Formula  Case  Method  Remark  Result
the gas-phase ligand exchange ScCl3 + SiH2Cl2 → ScHCl2 + SiHCl3  -  ωB97M-V//ωB97X-D3(BJ)  not checked against measurements  singlet TS enthalpy at 298 K with respect to the isolated reactants (step 1 of 2) 45.8 kJ/mol
the gas-phase addition MoOF4 + BH3 → MoH(BH2O)F4  -  r2SCAN-D4//ωB97X-D3(BJ)  not checked against measurements  singlet TS enthalpy at 298 K with respect to the isolated reactants (step 2 of 2) 16.9 kJ/mol
H + MoO2I2 → HI + MoO2I (abstraction, gas phase)  -  PW6B95-D3(BJ)//ωB97X-D3(BJ)  the same calculation in ωB97M-V missed its lab check on activation energies; the saddle lies below the separated products; part of the path wasn't followed, so the barrier may be higher; a far lower saddle may exist  transition-state enthalpy at 298 K (relative to the separated reactants, doublet path) -67.5 kJ/mol
vapor-phase conversion of RhCl(CO) into Rh(SiH2Cl)Cl2(CO) via SiH2Cl2 oxidative addition  -  r2SCAN-D4//ωB97X-D3(BJ)  the same calculation in ωB97M-V missed its lab check on activation energies; a lower saddle may exist  singlet TS enthalpy at 298 K with respect to the isolated reactants (step 1 of 2) -37.1 kJ/mol
the gas-phase oxidative addition Rh(C2H4)Cp + H2 → RhH2(C2H4)Cp  -  CCSD(T)//ωB97X-D3(BJ)  the same calculation in ωB97M-V missed its lab check on activation energies; its basis overbinds saddles with such heavy atoms, so the barrier is probably too low  singlet TS enthalpy at 298 K with respect to the isolated reactants (step 2 of 2) -73.6 kJ/mol
gas-phase ligand exchange BCl3 + Al(N(CH3)2)3 → BCl2N(CH3)2 + Al(N(CH3)2)2Cl  -  ωB97M-V//ωB97X-D3(BJ)  not checked against measurements  singlet TS enthalpy at 298 K with respect to the isolated reactants (step 2 of 2) -176.6 kJ/mol
gas-phase oxygen atom transfer reaction WOF4 + CO → WF4 + CO2  -  r2SCAN-D4//ωB97X-D3(BJ)  the same calculation in ωB97M-V missed its lab check on activation energies; the saddle lies below the separated products; part of the path wasn't followed, so the barrier may be higher; a far lower saddle may exist  ΔH‡(298 K) from separated reactants on the singlet surface 129.1 kJ/mol
the gas-phase addition MoOF4 + BCl3 → Mo(BCl2O)ClF4  -  r2SCAN-D4//ωB97X-D3(BJ)  not checked against measurements  singlet TS enthalpy at 298 K with respect to the isolated reactants (step 1 of 2) 55.1 kJ/mol
the gas-phase silylation Ir(acac)(CO)2 + SiH2Cl2 → Ir(SiHCl2)(CO)2 + Hacac  Hacac: acetylacetone (enol), acac: acetylacetonate  PBE0-D3(BJ)//ωB97X-D3(BJ)  not checked against measurements  singlet TS enthalpy at 298 K with respect to the isolated reactants (step 1 of 2) 40.7 kJ/mol
the gas-phase ligand exchange MoF6 + AlH3 → MoHF5 + AlH2F  -  PW6B95-D3(BJ)//ωB97X-D3(BJ)  not checked against measurements  singlet TS enthalpy at 298 K with respect to the isolated reactants (step 2 of 2) -104.5 kJ/mol
the gas-phase addition MoO2Br2 + NH3 → Mo(NH2O)(OH)Br2  -  ωB97M-V//ωB97X-D3(BJ)  not checked against measurements; part of the path wasn't followed, so the barrier may be higher  relative enthalpy of the triplet transition state for step 2 of 2 at 298 K (separated reactants = 0) 264.2 kJ/mol
gas-phase ligand exchange Rh(cod)Cp + Al(CH3)3 → Rh(CH3)(cod) + Al(CH3)2Cp  cod: 1,5-cyclooctadiene  PBE0-D3(BJ)//ωB97X-D3(BJ)  not checked against measurements  singlet TS enthalpy at 298 K with respect to the isolated reactants (step 1 of 2) 59.1 kJ/mol
exchange reaction WOF4(g) + Al(CH3)3(g) → WO(CH3)F3(g) + Al(CH3)2F(g)  -  r2SCAN-D4//ωB97X-D3(BJ)  not checked against measurements  singlet TS enthalpy at 298 K with respect to the isolated reactants (step 2 of 2) -41.3 kJ/mol
gas-phase ligand exchange Cu(iPr-amd) + BH3 → CuH + BH2N(C(CH3)(NCH(CH3)2))(CH(CH3)2)  iPr-amd: N,N'-diisopropylacetamidinate  ωB97M-V//ωB97X-D3(BJ)  not checked against measurements  singlet TS enthalpy at 298 K with respect to the isolated reactants (step 2 of 2) -216.0 kJ/mol
exchange reaction Ir(CH2CHCH2)(CO)3(g) + Si2H6(g) → IrH(CO)3(g) + CH2CHCH2SiH2SiH3(g)  -  PW6B95-D3(BJ)//ωB97X-D3(BJ)  not checked against measurements; part of the path wasn't followed, so the barrier may be higher; one step's saddle wasn't found in DFT  singlet TS enthalpy at 298 K with respect to the isolated reactants (step 2 of 2) 89.3 kJ/mol
gas-phase ligand exchange Ru(EtCp)2 + Al(CH3)3 → Ru(EtCp)(CH3) + Al(EtCp)(CH3)2  -  PW6B95-D3(BJ)//ωB97X-D3(BJ)  not checked against measurements  singlet TS enthalpy at 298 K with respect to the isolated reactants (step 2 of 2) 193.9 kJ/mol
gas-phase oxidative addition NbCp(CO)3 + SiH4 → NbH(SiH3)Cp(CO)3  -  PBE0-D3(BJ)//ωB97X-D3(BJ)  the same calculation in ωB97M-V missed its lab check on activation energies  singlet TS enthalpy at 298 K with respect to the isolated reactants (step 2 of 2) -91.2 kJ/mol
homogeneous gas reaction MoOCl4 + BH3 → MoH(BH2O)Cl4 (addition route)  -  PW6B95-D3(BJ)//ωB97X-D3(BJ)  not checked against measurements; one step's saddle wasn't found in DFT  singlet TS enthalpy at 298 K with respect to the isolated reactants (step 1 of 2) 0.7 kJ/mol
homogeneous gas reaction WO2Cl2 + HCHO → W(HCOO)(OH)Cl2 (addition route)  -  ωB97M-V//ωB97X-D3(BJ)  not checked against measurements; strong spin-orbit coupling is left out  singlet TS enthalpy at 298 K with respect to the isolated reactants (step 2 of 2) 208.6 kJ/mol
the gas-phase ligand exchange Pt(MeCp)(CH3)3 + AlH3 → PtH(MeCp)(CH3)2 + AlH2(CH3)  -  r2SCAN-D4//ωB97X-D3(BJ)  not checked against measurements  singlet TS enthalpy at 298 K with respect to the isolated reactants (step 2 of 2) -44.9 kJ/mol
the gas-phase ligand exchange MoF5 + BH3 → MoHF4 + BH2F  -  r2SCAN-D4//ωB97X-D3(BJ)  not checked against measurements  transition-state enthalpy at 298 K (relative to the separated reactants, doublet path, step 2 of 2) -49.3 kJ/mol
the gas-phase oxidative addition Ru(CO)3 + H2 → RuH2(CO)3  -  PBE0-D3(BJ)//ωB97X-D3(BJ)  the same calculation in ωB97M-V missed its lab check on activation energies  singlet TS enthalpy at 298 K with respect to the isolated reactants (step 2 of 2) -74.3 kJ/mol
gas-phase ligand exchange Ir(acac)(CO)2 + Al(CH3)2Cl → IrCl(CO)2 + Al(acac)(CH3)2  acac: acetylacetonate  r2SCAN-D4//ωB97X-D3(BJ)  not checked against measurements  singlet TS enthalpy at 298 K with respect to the isolated reactants (step 1 of 2) -45.6 kJ/mol
vapor-phase conversion of MoCl4 into Mo(NH2)2Cl4 via N2H4 oxidative addition  -  PW6B95-D3(BJ)//ωB97X-D3(BJ)  the same calculation in ωB97M-V missed its lab check on activation energies  relative enthalpy of the triplet transition state for step 2 of 2 at 298 K (separated reactants = 0) 44.5 kJ/mol